formula, symmetry, method, lowest optical phonon frequency at Γ (imaginary shown as negative) [cm⁻¹]
Mg5 Rh1 Zn1, P4/mmm, DFT-PBEsol, 90.63
In2Ga2Sb3As, Pm, DFT-PBEsol, 33.58